Simulation summary

Compound & Symmetry & Functional & Result \\
\hline
C15 TaV2 & - & r²SCAN0 & site-resolved spin magnetic moment of Ta 0.54 μ_B; site-resolved spin magnetic moment of V 0.97 μ_B \\
hexagonal TaMn2 & P63/mmc & DFT (r2SCAN) & site-resolved spin magnetic moment of Ta 0.01 μ_B; site-resolved spin magnetic moment of Mn 2.76 μ_B \\